{"formula": "CaMnSi2O6", "sg": "#15", "case": "vanadium-for-Si substitution, 1 in 8", "xc": "PBE0", "remark": "not the ground state", "calculated maximum gap around the Fermi energy [eV]": 3.402, "calculated HOMO-LUMO energy gap ΔEHL [eV]": 3.402, "total spin magnetic moment of the cell [μ_B]": 21, "max. atomic spin moment ms [μ_B]": 4.399}
{"formula": "Cs3RbTeSSe4", "sg": "#8", "xc": "r²SCAN", "volume [Å3/atom]": 38.7}
{"formula": "MgZn6O7", "sg": "#160", "case": "neutral point defect V_Zn (site 1 of 6), 42-atom cell", "xc": "PBEsol", "remark": "doubtful: the moment doesn't fit the electron count, so bands are partly filled on this k-mesh", "total spin magnetic moment of the cell [μ_B]": 1.839, "max. atomic spin moment ms [μ_B]": 0.318}
{"formula": "Ba2CaFeO6", "sg": "#225", "case": "(110) face, 11.5 Å film", "xc": "BEEF-vdW", "total magnetic moment per atom [μ_B/atom]": 0.40}
{"formula": "Sc2AlSi2", "sg": "#127", "case": "neutral point defect V_Si, 30-atom cell, from the pure elements", "xc": "mBEEF", "remark": "doubtful: it includes the strain energy of another functional's geometry", "E_f [eV]": 1.89}
{"formula": "Ti2SnO6", "sg": "P-31m", "case": "(10-10) surface, 13.0 Å film", "xc": "HISS+SOC", "calculated direct gap Eg,dir [eV]": 4.412}
{"formula": "Cu3In", "sg": "#139", "case": "(100) face, 5.7 Å film", "xc": "r2SCAN+SOC", "remark": "doubtful: it includes the strain energy of another functional's geometry", "surface energy [J/m2]": 1.30}
{"formula": "LaRuNAs", "sg": "#129", "case": "(100) face, 6.1 Å film", "xc": "r²SCAN", "workfunction [eV]": 3.36}
{"formula": "La3PAs2", "sg": "#71", "case": "(100) face, 8.6 Å film", "xc": "r²SCAN", "mean distance to the closest neighbouring atom [Å]": 2.896, "vertical distance between the film's topmost and bottommost nuclei [Å]": 6.386, "minimum atomic pair distance r_min [Å]": 2.854}
{"formula": "Cd2ZnSSe2", "sg": "#156", "xc": "r²SCAN", "heat of formation [eV atom⁻¹]": -0.80}
{"formula": "Ti7WO16", "sg": "#1", "xc": "r²SCAN", "remark": "doubtful: the cell and its end members may not have kept one structure", "enthalpy of mixing ΔH_mix from the P21/c end members TiO2 and WO2 [meV per atom]": -10.73}
{"formula": "Au4GeO4", "sg": "#86", "xc": "r²SCAN", "remark": "doubtful: two programs disagree under PBEsol", "mean distance to the closest neighbouring atom [Å]": 1.906, "length of lattice vector a [Å]": 7.292, "c [Å]": 5.333}
{"formula": "YNi4GaAl2", "sg": "#166", "case": "(11-20) face, 10.0 Å film", "xc": "SevenNet-l3i5 (machine-learned potential)", "surface energy [J/m2]": 1.31}
{"formula": "V5Al4", "sg": "#139", "xc": "PET-OMat-S (machine-learned potential)", "heat of formation [eV atom⁻¹]": -0.17}
{"formula": "PdSn5", "sg": "#69", "case": "point defect Ga_Sn (site 1 of 3), 1 in 20", "xc": "HSE06", "D(E) averaged from about 0.4 eV below to about 0.4 eV above EF [states/eV per atom]": 0.381}
{"formula": "Fe2B2O5", "sg": "P-1", "case": "Zn substituting for B (site 1 of 2), 1 in 8", "xc": "r²SCAN", "D(E) averaged from about 0.4 eV below to about 0.4 eV above EF [states/eV per atom]": 0.208, "spin polarization near the Fermi level [%]": -100, "total spin magnetic moment of the cell [μ_B]": 33, "max. atomic spin moment ms [μ_B]": 3.647}
{"formula": "rutile SnO2", "sg": "P42/mnm", "case": "Ag substituting for Sn, 1 in 8", "xc": "r2SCAN+rVV10", "remark": "doubtful", "total spin magnetic moment of the cell [μ_B]": 0.500, "max. atomic spin moment ms [μ_B]": 0.183}
{"formula": "FeCo2B", "sg": "#62", "xc": "HISS", "remark": "doubtful: the cells may be in different spin or electronic states, so their differences needn't come from the stated change", "max. atomic spin moment ms [μ_B]": 3.066}
{"formula": "Ba6As4BiSb", "sg": "P31m", "xc": "PET-OMAD-S (machine-learned potential)", "transverse acoustic velocity vT in polycrystalline form [km s⁻¹]": 1.618, "elastic-constant Debye temperature TD [K]": 160.7}
{"formula": "In3Se4", "sg": "#166", "case": "point defect Ca_In (3-fold site), 1 in 12", "xc": "TM", "remark": "doubtful: it includes the strain energy of another functional's geometry", "substitution energy [eV]": -2.46}
{"formula": "Pb8Sn4S9BrSe2", "sg": "#8", "case": "far pair", "xc": "HSE06", "remark": "doubtful: it includes the strain energy of another functional's geometry", "pairwise interaction energy ΔE_int (positive = repulsive) [eV]": 0.118}
{"formula": "UFeAs2", "sg": "#129", "case": "(100) face, 3.9 Å film", "xc": "PBEsol", "remark": "doubtful", "surface energy [J/m2]": 1.27}
{"formula": "AlB4N5", "sg": "I-4", "case": "neutral Al-on-B antisite, 30-atom cell, from the pure elements", "xc": "SevenNet-0 (machine-learned potential)", "E_f [eV]": 1.33}
{"formula": "Co4AsP3S4", "sg": "#8", "xc": "r²SCAN", "remark": "doubtful: the gap is so narrow that the bands may be inverted", "me* [m₀]": 0.73}
{"formula": "nickel(IV) oxide", "case": "point defect F_O in a sheet, 1 in 24", "xc": "PBEsol", "valence band maximum below the vacuum level [eV]": 7.11}
{"formula": "Zn2InAl2", "case": "(100) thin film, about 10 Å thick (on the ordered crystal's own axes), with Mg for the outermost In", "xc": "HISS", "workfunction [eV]": 4.44}
{"formula": "LaNi6Cu6", "sg": "#12", "case": "neutral point defect V_Ni (10-fold site), 26-atom cell", "xc": "PBEsol", "D(E) averaged from about 0.4 eV below to about 0.4 eV above EF [states/eV per atom]": 0.821}
{"formula": "Al2BPAs2", "sg": "P3m1", "case": "(11-20) surface, 5.6 Å film", "xc": "PBEsol", "mean distance to the closest neighbouring atom [Å]": 2.191, "vertical distance between the film's topmost and bottommost nuclei [Å]": 4.619, "minimum atomic pair distance r_min [Å]": 1.834}
{"formula": "thortveitite-type scandium digermanate", "sg": "#12", "case": "point defect Nb_Ge, 1 in 6", "xc": "r²SCAN", "total spin magnetic moment of the cell [μ_B]": 1, "max. atomic spin moment ms [μ_B]": 0.420}
{"formula": "InWO4F", "sg": "#12", "xc": "HSE06", "calculated maximum gap around the Fermi energy [eV]": 6.155, "calculated HOMO-LUMO energy gap ΔEHL [eV]": 6.155}
{"formula": "Li2PdI6", "sg": "#162", "case": "freestanding sheet, 2 layers", "xc": "rVV10", "electron affinity χ [eV]": 5.58}
{"formula": "Zn2Cr3GaSe8", "sg": "#166", "case": "neutral point defect Ga_i, 28-atom cell", "xc": "r²SCAN", "remark": "not the ground state; doubtful: the moment doesn't fit the electron count, so bands are partly filled on this k-mesh", "calculated HOMO-LUMO energy gap ΔEHL [eV]": 0.000}